Simulation summary

With r²SCAN+rVV10, we obtain for the (213) surface of RaHgTe2 in I4/mcm (remark: perhaps lowered by a distortion) a surface energy of 0.39 J/m².
With r²SCAN+rVV10, we obtain for the (100) surface of Ba11Bi4Te5 in Cc (remark: may be polar) a surface energy of 0.58 J/m².